Simulation summary

(110) monoclinic Ag2 Ga4 Sc3 surface (C2/m), 11.8 Å slab | r²SCAN | specific surface energy: 1.25 J/m2
(010) monoclinic Ge4 La3 Pt2 surface (C2/m), 8.7 Å slab | GGA-PBEsol | specific surface energy: 1.28 J/m2
(100) tetragonal ordered AlP0.4Sb0.6 surface (I-4m2), 4.2 Å slab | HSE (remark: doubtful: it includes the strain energy of another functional's geometry) | specific surface energy: 0.56 J/m2
(001) monoclinic Al2 Pd1 Pt8 surface (C2/m), 11.9 Å slab | EAM (force field) | specific surface energy: 2.03 J/m2
ScAuIn (P63/mmc), (10-10) surface, 12.4 Å film | HSE (remark: doubtful: it includes the strain energy of another functional's geometry) | specific surface energy: 1.32 J/m2
SrPdIn (Pnma), (001) surface, 4.2 Å film | r²SCAN | specific surface energy: 0.77 J/m2
CdZnS2 (Pmn21), (100) surface, 5.9 Å film | r²SCAN+D3(BJ)+SOC (remark: doubtful: it includes the strain energy of another functional's geometry) | specific surface energy: 0.59 J/m2
TaW2Mo (Imm2), (010) surface, 6.7 Å film | vdW-DF3-opt1 (remark: doubtful: it includes the strain energy of another functional's geometry) | specific surface energy: 3.43 J/m2
(100) tetragonal Ba2 Bi1 Ca2 S1 Sb1 surface (I4mm), 7.8 Å slab | r²SCAN | specific surface energy: 0.72 J/m2
(110) cubic Nb2 Ti1 V1 surface (F-43m), 4.5 Å slab | BEEF-vdW (remark: doubtful: it includes the strain energy of another functional's geometry) | specific surface energy: 2.07 J/m2
(11-20) hexagonal Cu2 Ta1 surface (P6/mmm), 4.2 Å slab | vdW-DF3-opt1 (remark: doubtful: it includes the strain energy of another functional's geometry) | specific surface energy: 2.30 J/m2
(11-20) rhombohedral C1 Cd1 N2 surface (R-3m), 8.8 Å slab | GGA-PBEsol | specific surface energy: 0.49 J/m2
(100) monoclinic Co1 Ni4 Pt2 surface (C2/m), 8.4 Å slab | r²SCAN (remark: doubtful: it includes the strain energy of another functional's geometry) | specific surface energy: 2.04 J/m2
(100) orthorhombic Ag2 S1 surface (P2_12_12_1), 8.8 Å slab | PET-OMAD-S (machine-learned potential) | specific surface energy: 0.20 J/m2
WPd2Ag (P4/mmm), (110) surface, 5.9 Å film | r²SCAN+D3(BJ)-ATM | specific surface energy: 2.19 J/m2
(001) tetragonal Mn3 Ni2 surface (P4/mmm), 7.6 Å slab | PET-OMat-S (machine-learned potential) | specific surface energy: 2.28 J/m2
(001) scheelite-type RbO4I surface, 9.7 Å slab | SevenNet-0 (machine-learned potential) | specific surface energy: 0.11 J/m2
Zr2InAl (I-4m2), (100) surface, 4.1 Å film | GGA-PBEsol | specific surface energy: 1.65 J/m2
(11-20) trigonal Al2 As1 B2 P3 surface (P3m1), 8.8 Å slab | PBEsol+D3 (remark: doubtful: it includes the strain energy of another functional's geometry) | specific surface energy: 0.60 J/m2
(110) tetragonal Ge1 Rh2 Zn1 surface (P4/mmm), 8.5 Å slab | r²SCAN | specific surface energy: 1.23 J/m2
ScBN2 (P3m1), (11-20) surface, 6.1 Å film | HSE | specific surface energy: -1.14 J/m2
(010) monoclinic Co1 Ge2 Zr2 surface (C2/m), 5.9 Å slab | HSE (remark: doubtful: it includes the strain energy of another functional's geometry) | specific surface energy: 2.28 J/m2
(010) monoclinic Ga1 P1 Sb1 Sr2 surface (P2_1/m), 4.4 Å slab | LDA (remark: doubtful: it includes the strain energy of another functional's geometry) | specific surface energy: 0.77 J/m2
Ba5CaMg4 (P4/mmm), (101) surface, 12.6 Å film | r²SCAN | specific surface energy: 0.50 J/m2
RbCl2F (P4/mmm), (110) surface, 16.8 Å film | r²SCAN+rVV10 | specific surface energy: 0.17 J/m2
(11-20) hexagonal Ag1 Co3 Ni2 surface (P-6m2), 6.4 Å slab | HSE (remark: doubtful: it includes the strain energy of another functional's geometry) | specific surface energy: 1.12 J/m2
(10-10) hexagonal Al1 Ca1 Pt1 surface (P-62m), 5.9 Å slab | vdW-DF-C09 (remark: doubtful: it includes the strain energy of another functional's geometry) | specific surface energy: 1.36 J/m2
(10-10) trigonal Mo1 Rh2 Ti3 surface (P-3m1), 7.5 Å slab | HSE (remark: doubtful: it includes the strain energy of another functional's geometry) | specific surface energy: 2.74 J/m2
(110) tetragonal Mo1 Nb3 W2 surface (P4mm), 4.5 Å slab | HSE (remark: doubtful: it includes the strain energy of another functional's geometry) | specific surface energy: 2.99 J/m2
ThAu2Si2 (I4/mmm), (100) surface, 8.6 Å film | r²SCAN+SOC (remark: doubtful: it includes the strain energy of another functional's geometry) | specific surface energy: 1.23 J/m2
VPtB (Cmcm), (001) surface, 7.3 Å film | GGA-PBEsol | specific surface energy: 3.14 J/m2
(010) orthorhombic In2 Pd1 Pt2 Sn1 Y3 surface (Amm2), 13.3 Å slab | PET-OMat-S (machine-learned potential) | specific surface energy: 1.26 J/m2